Simulation summary

At the r2SCAN level, ordered RbLiCdSe1.5S0.5 (C2, No. 5) shows a hole mass (harmonic mean over directions) of 0.708 m_e, a highest zone-centre vibration of the computed cell of 345.3 cm⁻¹ and an energy of mixing from RbLiCdS2 and RbLiCdSe2 in the I-4m2 structure of 2.436 meV/atom. At the mBJ level, CsRbS (P42/mmc) shows a hole mass (harmonic mean over directions) of 2.829 m_e. At the r2SCAN level, Rb2NbSeBr3F2 (Fmm2, No. 42) (remark: doubtful) shows a hole mass (harmonic mean over directions) of 1.326 m_e. According to PBEsol, RbYTe2 (P-3m1, No. 164) has a hole mass (harmonic mean over directions) of 0.314 m_e, a shear modulus (Hill average) of 16.76 GPa, a Young's modulus (Hill average) of 42.31 GPa, an elastic constant C11 of 51.00 GPa and an elastic constant C12 of 19.49 GPa. According to PBEsol, Na2In2OSe3 (C2, No. 5) (remark: doubtful) has a hole mass (harmonic mean over directions) of 0.497 m_e. According to PBEsol, ordered CuAl0.5Ga0.5S0.5Te1.5 (P1, No. 1) has a hole mass (harmonic mean over directions) of 0.238 m_e, a shear modulus (Hill average) of 27.90 GPa, a Young's modulus (Hill average) of 72.91 GPa, a highest zone-centre vibration of the computed cell of 387.6 cm⁻¹, an energy of mixing from Cu2Al2STe3 and Cu2Ga2STe3 in the C2 structure of 0.420 meV/atom and a Poisson's ratio (Hill average) of 0.307. At the PBEsol level, Pb6CdSe7 (I4/mmm, No. 139) shows a hole mass (harmonic mean over directions) of 0.153 m_e, a shear modulus (Hill average) of 27.87 GPa, a Young's modulus (Hill average) of 71.13 GPa, an elastic constant C11 of 89.03 GPa and an elastic constant C12 of 53.96 GPa. At the TASK level, LiScAuAl (F-43m, No. 216) shows a hole mass (harmonic mean over directions) of 0.395 m_e. According to r2SCAN+D3(BJ), ordered GaTe0.5S0.5 (C2/m, No. 12) has a hole mass (harmonic mean over directions) of 0.342 m_e and a highest zone-centre vibration of the computed cell of 336.3 cm⁻¹. According to r2SCAN, Ra3Sr3S5O (Cm, No. 8) has a hole mass (harmonic mean over directions) of 0.724 m_e, a highest zone-centre vibration of the computed cell of 258.2 cm⁻¹ and an energy of mixing from RaSrS2 and RaSrO2 in the R-3m structure of 61.47 meV/atom. At the TASK level, Al2SiSe (I-42d) shows a hole mass (harmonic mean over directions) of 0.569 m_e. At the PBEsol level, chalcopyrite zinc silicon nitride shows a hole mass (harmonic mean over directions) of 1.179 m_e, a shear modulus (Hill average) of 120.3 GPa, a Young's modulus (Hill average) of 303.4 GPa, an elastic constant C11 of 314.4 GPa and an elastic constant C12 of 149.1 GPa.